DFT results

Si-terminated IrSi(011) bearing a CN adlayer (axes b < a < c), 1.57 nm² cell | optB88-vdW//rev-vdW-DF2 (remark: not checked against measurements) | adlayer formation energy per adsorbate at 0.6 nm⁻², from CH4(g), NH3(g) and H2(g) 2.27 eV | adlayer formation energy per adsorbate at 2.5 nm⁻², from CH4(g), NH3(g) and H2(g) 2.21 eV | adlayer formation energy per adsorbate at 5.1 nm⁻², from CH4(g), NH3(g) and H2(g) 2.28 eV | adlayer formation energy per adsorbate at 10.2 nm⁻², from CH4(g), NH3(g) and H2(g) 2.60 eV
InGaZnO4 (P2/m), point defect Os(Ga), with its cations ordered, net spin 2 μB at charge +1 and 3 μB at charge 0 | DD-r2SCAN | ε(0/+1) − E_v 3.22 eV | E_c − ε(0/+1) 0.86 eV
zincblende AlAs (F-43m), point defect B(i) | HSE06 | shortest B–As separation, defect charge +1 1.84 Å | shortest B–Al separation, defect charge 0 2.16 Å | shortest B–Al separation, defect charge -1 2.05 Å
amorphous 1:2:1 indium-gallium-zinc oxide, O atom (bonded to 1 In and 2 Zn; 2.78 Å from the defect) at an O vacancy (charge 0; the missing O was bonded to 1 Ga and 3 Zn; nearest metals Zn at 1.5 Å, Zn at 1.6 Å, Zn at 1.6 Å, Ga at 2.7 Å and In at 3.5 Å) | r²SCAN (remark: such values missed their lab check; a learned potential made the glass) | ¹⁷O quadrupole coupling constant (C_Q) 4.86 MHz | η_Q 0.38
*Ir(CH2CHCH2)3 + *H → *Ir(CH2CHCH2)2 + *CH3CHCH2 on Ir(211) | rev-vdW-DF2 (remark: this method puts whole depositions too far uphill) | surface reaction energy ΔE, each adsorbate in its own cell -0.63 eV
the aqueous reaction H2O + GeH4 → H2 + GeH3(OH), undissociated molecules at 1 mol/L in pure water, no explicit solvent | r2SCAN-D4/SMD//B3LYP-D4 (remark: checked against only a few measurements) | reaction free energy at 25 °C -1.9 kJ mol⁻¹
polar orthorhombic (Pca21) ZrO2 with Ca on 3.12% of the cation sites and compensating vacancies on 1.56% of the O sites, stress-free, one quasi-random Zr31CaO63 cell, uniform polarization reversal through the tetragonal structure | r2SCAN+rVV10 | average volume per cation in the transition-state structure 34.09 Å3 | calculated band gap (at the transition state) 4.21 eV
gaseous NiBr(NH2), name: amidobromonickel | ωB97X-D3(BJ) | zero point energy (ZPE) 0.691 eV | lowest vibrational frequency in the harmonic approximation 86 cm-1 | harmonic wavenumber of the highest-frequency mode 3660 cm-1
gas-phase reaction Si(CH3)3(N(CH3)2) + Si(NH2)4 → Si(CH3)3(NH2) + Si(NH2)3(N(CH3)2), second reactant: a molecular model of an amino group; surface modeled: silicon nitride | PW6B95-D3(BJ)//ωB97X-D3(BJ) (remark: not checked against measurements) | relative enthalpy ΔH of the singlet TS in step 2 of 2 at 298 K (separated reactants as zero) 100.5 kJ mol⁻¹
clean Cu(111) surface versus an a-SiO2 surface with 4.1 OH groups per nm², initial uptake of (cyclopentadienyl)tris(dimethylamido)hafnium after the inhibitor 1,3-dimethylimidazol-2-ylidene (100 Pa; a layer with a one-molecule gap in each cell wherever it stays, which leaves SiO2 with none), precursor at 10 Pa | transition-state theory on r2SCAN+rVV10 (no better than guessing on published processes) (remark: this method missed its lab check on sticking probabilities; first steps on ideal surfaces, not a film's selectivity; one patch of a glass that a learned potential made; the slab has a lower form; this approach missed its lab check on selectivity; uptake on Cu(111) is rough; uptake on SiO2 may be too high) | orders of magnitude by which uptake on Cu(111) is faster than on SiO2 at 150 °C -13.7 | orders of magnitude by which uptake on Cu(111) is faster than on SiO2 at 250 °C -12.3 | orders of magnitude by which uptake on Cu(111) is faster than on SiO2 at 350 °C -11.3
silicon (100)-(2×1) with a single chlorine on each dimer atom, etch step (*Ge)SiCl3 → *GeCl + SiCl2(g) (SiCl2 leaving; once the site has reacted with 2 Cl2; Ge in place of two of the site's Si neighbours), 1.18 nm² cell | transition-state theory on HSE06-D3(BJ)//r2SCAN+rVV10 (remark: r2SCAN+rVV10 missed its lab check on barriers; includes the strain of a crowded layer) | log10 of the barrier-crossing rate constant in s⁻¹ at 25 °C -8.8 | log10 of the barrier-crossing rate constant in s⁻¹ at 250 °C 0.7 | log10 of the barrier-crossing rate constant in s⁻¹ at 600 °C 5.7
gallium zinc oxide (amorphous, 2 Ga per 1 Zn), Ga atom (neighbours O at 1.82, 1.85, 1.86 and 1.86 Å; nearest metal Zn at 2.93 Å), defect-free, quenched sample 1 | LAK ΔSCF on r2SCAN geometries (remark: not checked against measurements; a learned potential made the glass) | core-electron binding energy shift ΔCEBE of Ga 2p from the Ga mean in the defect-free film -0.50 eV
WSi2(1 0 1) slab (I4/mmm), outer planes as cut: Si/W/Si/Si at depths of 0.0/1.0/2.0/3.0 Å, axes: 3.2 × 3.2 × 7.9 Å | RPBE//rev-vdW-DF2 (remark: not checked against measurements) | workfunction 4.93 eV [experiment: WSi2 (I4/mmm): work function 4.7 eV (approximate mid-value of reported values)]
Si3N4, N primary knock-on atom (PKA), β-Si3N4 structure, on a threefold axis, bonded to 3 Si, 182-atom cell at 0 K, kicked along [0.03 -0.27 0.24 1], 41° from pointing at a bonded neighbour, on a line that passes 0.9 Å from the N atom 2.7 Å ahead, one trajectory after a recoil of 17.2 eV | PBEsol on r2SCAN geometries (remark: not checked against measurements) | stored energy E_stored of the displacement damage after structural relaxation 7.73 eV
the reaction cyclo[CH2CH2CH2CHCH]* → cyclo[CH2CH2CHCHCH]* + H* on N-terminated ε-TaN(10-11) | harmonic transition-state theory on optB88-vdW//rev-vdW-DF2 (remark: the same calculation in rev-vdW-DF2 missed its lab check on barriers) | 200 °C forward rate constant, log10(k/s⁻¹) 7.1 | 300 °C forward rate constant, log10(k/s⁻¹) 8.1 | 400 °C forward rate constant, log10(k/s⁻¹) 8.9 | log10 of the reverse reaction rate per site in s⁻¹ at unit coverages and 300 °C 2.3 | reactive sticking coefficient at 300 °C (log10) 0.0
pristine (100) facet of TiN, recoil ejection of N from the surface, kick 50° from the outward normal at a random open azimuth to the N atom, which has 5 N-Ti bonds to the surface and is outermost, 0.71 nm² cell at 0 K | r2SCAN molecular dynamics (remark: not checked against measurements; it probably has to squeeze past another atom; from the kinematics of one elastic head-on hit from behind, so not a sputtering threshold) | minimum incident He ion energy to reach the recoil threshold 17.3 eV | minimum incident Ne ion energy to reach the recoil threshold 12.4 eV | minimum incident Ar ion energy to reach the recoil threshold 15.6 eV | minimum incident Kr ion energy to reach the recoil threshold 24.4 eV | minimum incident Xe ion energy to reach the recoil threshold 34.3 eV | electron energy at which the maximum energy transfer T_max equals the threshold recoil energy 71.3 keV